DFT results

1. Heusler ScPt₂Al: r2SCAN volume 16.0 Å³/atom
2. CoRu₃Sb₉Te₃ (R3): r2SCAN volume 24.9 Å³/atom
3. Ti₃In (Pm3̄n): r2SCAN volume 18.1 Å³/atom
4. AuSbS2 (C2/c): r2SCAN volume 27.4 Å³/atom
5. Zr₃TiNb₂N (Fd3̄m): r2SCAN volume 17.7 Å³/atom
6. TlTbF₄ (P3m1): r2SCAN volume 17.1 Å³/atom
7. Hf7TiO16 (P-1): HSE06 volume 11.3 Å³/atom
8. ScW3C (P4/mmm): r2SCAN volume 14.8 Å³/atom
9. Mg₄Pt₃H₄ (I4/mmm): r2SCAN volume 12.0 Å³/atom
10. CrB-type yttrium monosilicide: r2SCAN volume 21.7 Å³/atom
11. BaAu₂SiS₄ (C222₁): r2SCANh volume 24.4 Å³/atom
12. YB₂C₄ (Pm): r2SCAN volume 10.2 Å³/atom
13. LiSm₉Ir₄O₂₄ (I4₁): r2SCAN volume 13.1 Å³/atom
14. Zr₃NbPd₂N (Fd3̄m): PBEsol volume 16.3 Å³/atom
15. MoAs2Te2 (R3m): r2SCAN+rVV10 volume 25.6 Å³/atom
16. Cs₇Cu₃As₂ (P3̄m1): r2SCAN volume 63.2 Å³/atom